First-principles data

the CaLa2Se4(112) surface (I-42d, tetragonal) was studied in r2SCAN+rVV10, where its surface energy σ equals 0.77 J m⁻².